Computed values

Crystal; System; Theory; Remark; Result
V_O + S near the interface of a-HfO2 on a-InGaZnO4; a-HfO2 side of interface 1, d = 5.7 Å; r2SCAN; "one site in one model; a lower structure may be missing; the defect moves or rebonds away from this site; includes a wider rearrangement of the stack; its depth differs with its charge; not checked against measurements"; binding energy (positive if bound) relative to a free S atom (charge +2 before and after) 2.42 eV
SiO2 layer on Si(001) (model no. 3); Si dangling bond (backed by three Si, a centre of the Pb family) with added S near the interface, 0.9 Å from interface 1 on the Si side; HSE06; "one site in one model; the site was built around H, so may be tight; a lower structure may be missing; the passivant also bonds to other atoms; its rebonding leaves an atom further out short of a bond; not checked against measurements"; "binding energy (positive if bound) relative to a free S atom (charge +1 before and after) 4.24 eV; binding energy (positive if bound) relative to a free S atom (charge 0 before and after) 3.98 eV; binding energy (positive if bound) relative to a free S atom (charge -1 before and after) 3.68 eV; binding energy (positive if bound) relative to a free S atom (Fermi level at the VBM of Si) 4.23 eV; binding energy (positive if bound) relative to a free S atom (Fermi level at mid-gap of Si) 3.98 eV; binding energy (positive if bound) relative to a free S atom (Fermi level at the CBM of Si) 3.70 eV"